Computed values

HfPtCuIn (No. 216), neutral boron interstitial, 32 atoms per supercell, pure elements as reference / BEEF-vdW (remark: doubtful: it includes the strain energy of another functional's geometry) / formation energy E_f 2.3 eV